We ran rVV10 on the neutral gallium vacancy in GaGeSe (R-3m) (vs. pure elements, 24 atoms/cell) and found that its formation energy E_f is 2.4 eV. We ran r2SCAN+rVV10 on the neutral hydrogen interstitial in Cr3GaHfSe8 (R3m) (vs. pure elements, 26 atoms/cell) (remark: doubtful: it includes the strain energy of another functional's geometry) and found that its formation energy E_f is 0.9 eV. We ran r²SCAN on the neutral arsenic vacancy (site 2 of 2) in Ga5As2Sb3 (Cm) (vs. pure elements, 30 atoms/cell) (remark: doubtful) and found that its formation energy E_f is 3.3 eV. We ran HSE on the neutral strontium vacancy (site 1 of 2) in Sr3VN3 (Cmcm) (vs. pure elements, 28 atoms/cell) and found that its formation energy E_f is 2.2 eV. We ran LAK on the neutral barium vacancy (site 2 of 2) in Ba3ZrRu2O9 (P63/mmc) (vs. pure elements, 30 atoms/cell) (remark: doubtful: it includes the strain energy of another functional's geometry) and found that its formation energy E_f is 7.1 eV. When a neutral iron-on-palladium antisite (next to 4 Hf and 8 Pd) in HfFePd6 (P4/mmm) (vs. pure elements, 32 atoms/cell) is calculated with DFT-LDA, the formation energy E_f is 1.5 eV. We ran r²SCAN on a neutral Cu-on-Ir antisite in Ba2IrCu (R3m) (28-atom cell, from the pure elements) and found that its formation energy E_f is 0.4 eV. We ran WC on a neutral aluminum-on-manganese antisite in MnAu2Al (P63/mmc) (vs. pure elements, 32 atoms/cell) (remark: doubtful: it includes the strain energy of another functional's geometry) and found that its formation energy E_f is -0.7 eV. We ran r²SCAN on the neutral helium interstitial in Y8PTe4Se3 (R-3m) (vs. pure elements, 32 atoms/cell) and found that its formation energy E_f is 1.7 eV. When a neutral Mo vacancy (site 3 of 3) in W2Mo3AlN6 (P3m1) (48-atom cell, from the pure elements) is calculated with r²SCAN, the formation energy E_f is 2.0 eV. When a neutral V-on-Mg antisite (site 1 of 3) in Mg6VFeO8 (P4/mmm) (32-atom cell, from the pure elements) is calculated with GGA-PBEsol, the formation energy E_f is 2.4 eV. We ran r²SCAN on a neutral La-on-In antisite in SrLaAuIn (F-43m) (32-atom cell, from the pure elements) and found that its formation energy E_f is 2.2 eV.